1. SnAl2SrBa2Se9 (P-3m1): GGA-PBEsol volume 26.1 Å^3/atom
2. Al4Cu3Ru (P4/mmm): MACE-MPA-0 (machine-learned potential) volume 13.2 Å^3/atom
3. BiTiZr2 (Cmcm), uniaxial [001] strain of -2.25%: PET-OMat-S (machine-learned potential) (remark: doubtful: it relaxed to a cell whose proportions differ from the given one's by over 8%) volume 23.0 Å^3/atom
4. Cu2Ge2SSe3 (I4/mmm), at 4 GPa: r²SCAN volume 17.6 Å^3/atom
5. NbLa4As2Te (P2/m): r²SCAN+SOC volume 30.9 Å^3/atom
6. Mn3Al5 (Cmmm): GGA-PBEsol volume 13.4 Å^3/atom
7. CuSrBaAsO (Pm), ordered, space group Pm, 57% unlike pairs: r²SCAN+D4 volume 22.7 Å^3/atom
8. Mn3Fe2Co3 (Pmm2): MEAM (force field) volume 11.7 Å^3/atom